With DFT (r2SCAN), we obtain for rhombohedral HfWC₂ (R-3m, No. 166) a density of electronic states g(E) within roughly 0.2 eV on either side of the Fermi level of 0.262 states/eV per atom and a Fermi-surface average of vF of 6.419 10⁵ m/s. With MACE-MPA-0 (machine-learned potential), we obtain for rhombohedral HgSnSTe (R3m, No. 160) (remark: without LO-TO splitting) a highest Γ-point phonon frequency of 147 cm^-1. With DFT-PBEsol, we obtain for orthorhombic SnGe₃O₈ (Cmmm, No. 65) ([001] axis strained by -4.5%, remaining dimensions unchanged) an electron effective mass of 0.22 m_0. With PW91, we obtain for tetragonal lithium hexafluoroplatinate(IV) (P4₂/mnm, No. 136) (biaxially strained by +3% in the (001) plane) (remark: doubtful) an electron effective mass of 2.45 m_0. With DFT-PBE, we obtain for monoclinic CoPdNi₂Ge₄ (Pm, No. 6) a density of electronic states g(E) within roughly 0.2 eV on either side of the Fermi level of 0.314 states/eV per atom. With PET-MAD-S 1.6 (machine-learned potential), we obtain for rhombohedral Hf₂Zr₃N₅ (R-3m, No. 166) (biaxially strained by -3% in the (0001) plane) a total energy per atom referenced to zero strain of 24.59 meV/atom and a ⟨σ∥⟩ (tension positive) of -11.19 GPa. Calculations on trigonal ScInGaN₃ (P3m1, No. 156) (biaxially strained by -0.8% in the (10-10) plane) with hybrid DFT (HSE06) yield a calculated minimum vertical band gap of 3.053 eV. With DFT (LDA), we obtain for AlBNAs (P3m1) a cell volume per atom of 13 Å3/atom. Calculations on hexagonal TaWMoP₃ (P-6, No. 174) with DFT (LDA) yield a density of electronic states g(E) within roughly 0.2 eV on either side of the Fermi level of 0.315 states/eV per atom. With DFT-PBEsol, we obtain for orthorhombic W₃Mo₂ (Fmmm, No. 69) (biaxially strained by -3% in the (001) plane) a longest Mo bond length in the first coordination shell of 2.744 Å and a strain perpendicular to the (001) plane of 2.649 %. Calculations on orthorhombic TaW₂ (Fmmm, No. 69) ([100] axis strained uniaxially by -2%) with SevenNet-l3i5 (machine-learned potential) yield a cell volume per atom of 17 Å3/atom. Calculations on monoclinic Sn₂Si₃GeSb₈ (Pm, No. 6) with DFT (r2SCAN) yield a cell volume per atom of 32 Å3/atom. Calculations on Ru3Ni (P-6m2) with DFT-PBEsol yield a formation energy per atom of 0.1 eV per atom. With DFT (r2SCAN), we obtain for orthorhombic PtNiGe₂ (Pmn2₁, No. 31) (biaxially strained by +1% in the (001) plane) a cell volume per atom of 15 Å3/atom. With GFN1-xTB (tight binding), we obtain for orthorhombic PbSi₃C₂Ge₂ (Cmm2, No. 35) (at a pressure of 5 GPa) a cell volume per atom of 17 Å3/atom. Calculations on cubic Na₃LiCl₄ (P-43m, No. 215) with MACE-MPA-0 (machine-learned potential) yield a Hill shear modulus of 4.04 GPa, a Hill Young's modulus EH of 11.32 GPa, a stiffness matrix element C11 of 21.16 GPa, a stiffness matrix element C12 of 18.02 GPa, a stiffness matrix element C44 of 7.45 GPa and a Poisson's ratio (Voigt–Reuss–Hill average) of 0.401.